First-principles data

We ran r2SCAN+rVV10 on SiPh(OMe)3 adsorbed on bare TiN(100) (coverage 0.56 per nm², intact) and found that its shortest interfacial C-Ti bond, adsorbate C to substrate Ti is 2.26 Å, its shortest interfacial O-Ti bond, adsorbate O to substrate Ti is 2.28 Å, its largest change in carbon-carbon bond length on adsorption is 0.099 Å, its largest change in Si-O bond length on adsorption is 0.045 Å and its largest change in C-O bond length on adsorption is 0.020 Å. We ran rev-vdW-DF2 on AlHMe2 adsorbed on bare C54-TiSi2(001) (not dissociated, surface concentration 0.64E14 cm-2) (remark: the thin slab distorts; the surface is metastable, as it has a lower form; at best metastable, as a reacted form is lower in r2SCAN+rVV10) and found that its shortest interfacial C-Ti bond, adsorbate C to substrate Ti is 2.26 Å.